[r²SCAN+rVV10] bare wz-ZnO(10-10), top Zn atom (originally bonded to 3 O) carrying 1 acnac (the surface has 1 H on its O atoms; acnac = 4-iminopent-2-en-2-olate), 1.34 nm^2 surface supercell: q_Bader(Zn) = 1.31 e, Q_Bader(ligands, total) = -0.63 e, Δz(Zn), outward positive = 0.34 Å, length of the shortest bond between Zn and a surface atom = 1.90 Å, number of bonds anchoring the zinc atom to the surface that remain = 3